At the LAK on r2SCAN geometries level, an O atom (bonded to 1 In, 1 Ga and 1 Zn; to 1 In, 1 Ga and 2 Zn without the defect; 3.52 Å from the defect) at an O vacancy holding one H (charge -1; as H on metal; the missing O was bonded to 2 Ga and 1 Zn; nearest metals Ga at 1.6 Å, Zn at 1.6 Å, Ga at 1.9 Å, Zn at 3.6 Å and Ga at 3.8 Å) in glassy InGaZnO4 (remark: such values missed their lab check; a learned potential made the glass; metals trap two of the electrons, and in HSE06 such forms are almost never as stable as charge +1; includes a lasting rearrangement of the glass) shows a ¹⁷O C_Q of 3.61 MHz.
At the r²SCAN level, an O atom (bonded to 2 In, 1 Ga and 1 Zn; 3.95 Å from the defect) at interstitial H (charge -1; as H on metal; nearest metals Zn at 1.5 Å, Ga at 2.1 Å, In at 2.6 Å, In at 3.2 Å and Ga at 3.5 Å) in amorphous InGaZnO_x (In/Ga/Zn molar ratio 2/1/1) (remark: such values missed their lab check; a learned potential made the glass; usually not the lowest form at this charge; the sign means little, as η is near 1) shows a ¹⁷O C_Q of 0.93 MHz and a quadrupolar asymmetry of 0.99.
According to r²SCAN, an O atom (bonded to 1 In and 2 Ga; 1.69 Å from the defect) at interstitial H (charge -1; as a hydroxyl; nearest metals Ga at 2.4 Å, Ga at 2.5 Å, Ga at 2.5 Å, Ga at 2.7 Å and In at 3.3 Å) in amorphous InGaZnO_x (In/Ga/Zn molar ratio 1/3/2) (remark: such values missed their lab check; a learned potential made the glass; it may ionize in a larger cell; metals trap two of the electrons, and in HSE06 such forms are almost never as stable as charge +1; the sign means little, as η is near 1) has a ¹⁷O C_Q of -4.10 MHz and a quadrupolar asymmetry of 0.92.
According to r²SCAN, an O atom (bonded to 2 In and 1 Ga; 3.38 Å from the defect) at interstitial H (charge -1; as H on metal; nearest metals In at 1.8 Å, Ga at 2.7 Å, In at 2.9 Å, Ga at 3.3 Å and Ga at 3.7 Å) in amorphous In-Ga-Zn oxide (In:Ga:Zn = 2:2:1) (remark: such values missed their lab check; a learned potential made the glass; usually not the lowest form at this charge; includes a lasting rearrangement of the glass) has a ¹⁷O C_Q of 6.34 MHz and a quadrupolar asymmetry of 0.59.
According to r²SCAN, an O atom (bonded to 1 In, 1 Ga and 1 Zn; to 1 In, 2 Ga and 1 Zn without the defect; 2.27 Å from the defect) at an O vacancy (charge +2; the missing O was bonded to 1 Ga and 3 Zn; nearest metals Zn at 2.2 Å, Zn at 2.4 Å, Ga at 2.7 Å, Zn at 2.9 Å and In at 3.5 Å) in amorphous InGaZnO_x (In/Ga/Zn molar ratio 1/2/1) (remark: such values missed their lab check; a learned potential made the glass) has a ¹⁷O C_Q of 4.82 MHz and a quadrupolar asymmetry of 0.28.
At the r2SCAN with semicore states level, an O atom (bonded to 1 In and 2 Ga at 1.93 to 2.13 Å) in In-Ga-O in the amorphous phase (In:Ga at. ratio 3:1) (undefected host, quenched structure no. 1) (remark: such values missed their lab check; a learned potential made the glass) shows a ¹⁷O C_Q of 5.32 MHz.
According to HSE06 on r2SCAN geometries, an O atom (bonded to 3 Ga at 1.84 to 1.89 Å) in glassy Ga2O3 (undefected host, quenched structure no. 1) (remark: such values missed their lab check; a learned potential made the glass) has a ¹⁷O C_Q of 5.89 MHz.
At the LAK on r2SCAN geometries level, an O atom (bonded to 1 In and 2 Ga; 3.60 Å from the defect) at an O vacancy holding two H (charge +2; as one H on metal and a hydroxyl; the missing O was bonded to 1 In and 2 Ga; nearest metals Ga at 1.6 Å, In at 2.1 Å, Ga at 2.7 Å, Ga at 3.0 Å and In at 3.2 Å) in In-Ga-O in the amorphous phase (In:Ga at. ratio 1:1) (remark: such values missed their lab check; a learned potential made the glass) shows a ¹⁷O C_Q of 4.93 MHz.
According to r²SCAN, an O atom (bonded to 3 In and 1 Zn; 3.32 Å from the defect) at an O vacancy (charge +2; the missing O was bonded to 3 In; nearest metals In at 2.3 Å, In at 2.4 Å, In at 2.7 Å, Ga at 3.0 Å and Zn at 3.1 Å) in amorphous InGaZnO_x (In/Ga/Zn molar ratio 4/2/3) (remark: such values missed their lab check; a learned potential made the glass; includes a lasting rearrangement of the glass) has a ¹⁷O C_Q of -4.44 MHz and a quadrupolar asymmetry of 0.57.
At the LAK on r2SCAN geometries level, an O atom (bonded to 1 In and 2 Zn; 3.31 Å from the defect) at interstitial H (charge -1; as a hydroxyl; nearest metals Ga at 2.5 Å, Zn at 2.7 Å, In at 2.8 Å, Ga at 3.4 Å and Zn at 3.6 Å) in amorphous InGaZnO_x (In/Ga/Zn molar ratio 1/1/4) (remark: such values missed their lab check; a learned potential made the glass; metals trap two of the electrons, and in HSE06 such forms are almost never as stable as charge +1; includes a lasting rearrangement of the glass) shows a ¹⁷O C_Q of 3.70 MHz.
At the LAK on r2SCAN geometries level, an O atom (bonded to 1 In, 1 Ga and 2 Zn at 1.88 to 2.25 Å) in amorphous InGaZnO_x (In/Ga/Zn molar ratio 1/3/6) (undefected host, quenched structure no. 2) (remark: such values missed their lab check; a learned potential made the glass) shows a ¹⁷O C_Q of -2.11 MHz.
According to r²SCAN, an O atom (bonded to 1 In and 3 Zn at 1.96 to 2.21 Å) in In-Zn-O in the amorphous phase (In:Zn at. ratio 1:2) (undefected host, quenched structure no. 1) (remark: such values missed their lab check; a learned potential made the glass) has a ¹⁷O C_Q of 4.52 MHz and a quadrupolar asymmetry of 0.35.